- missing O atom with 2 H atoms added, near the boundary of amorphous Al2O3 on amorphous InGaZnO4, 0.7 Å into the amorphous InGaZnO4 from interface 2: HISS (remark: one site in one model; a lower structure may be missing; the passivant doesn't stay bonded at the defect; an unsure charge correction; its depth differs with its charge; not checked against measurements) defect passivation energy, H2 molecule reference, mid-gap Fermi level of amorphous InGaZnO4 (negative = energy released) -4.52 eV
- Ge_Ga with an additional H near the a-SiO2/a-InGaZnO4 interface, model 2, 4.1 Å into the amorphous InGaZnO4 from interface 1: r2SCAN (remark: one site in one model; not checked against measurements) defect passivation energy, H2 molecule reference, mid-gap Fermi level of amorphous InGaZnO4 (negative = energy released) -1.10 eV